crystal, space group, case, theory, remark, formation energy [eV]
tetragonal PdCuAl2, P4/mmm, "neutral Cu monovacancy, 32-atom cell, from the pure elements", r2SCAN+SOC, -, 0.49
CrCoAl5, P4/mmm, "neutral Cr-on-Co antisite, 28-atom cell, from the pure elements", DFT-LDA, doubtful: it includes the strain energy of another functional's geometry, 2.13
Hf2TiGeO8, P2, "neutral Hf vacancy (site 2 of 2), 36-atom cell, from the pure elements", r²SCAN, doubtful: two programs disagree under PBEsol, 16.36
Ti2Al, P-62m, "neutral Ti vacancy (next to 6 Al and 6 Ti), 36-atom cell, Al-rich", r²SCAN, -, 2.60
Hf3Ta4C7, C2/m, "neutral Ta vacancy (site 2 of 2), 42-atom cell, from the pure elements", PET-OMat-S (machine-learned potential), -, 4.03
Sc3SnCN, P-3m1, "neutral Sc vacancy (next to 6 N), 36-atom cell, from the pure elements", vdW-DF-C09, doubtful: it includes the strain energy of another functional's geometry, 4.87
hexagonal La3Y2Sn3, P63/mcm, "neutral Y monovacancy, 32-atom cell, from the pure elements", GGA-PBEsol, -, 1.96
monoclinic Ga3Al3NAs5, Pm, "neutral antisite Al on the As sublattice (site 1 of 5), 24-atom cell, from the pure elements", GGA-PBEsol, -, 2.91